Formula & Case & Method & Remark & Result \\
\hline
a-Zr5TaN4 & - & DFT-r2SCAN & a learned potential made the glass; some cells are partly ordered & density 7.60 g/cm³ \\
a-ZnSnO3 & zinc-site lithium, site-to-site average & DFT-HSE06 & this method missed its lab check; a learned potential made the glass & vertical level above valence band (charge 0 to -1) 2.06 eV; vertical level below conduction band (charge 0 to -1) 0.46 eV \\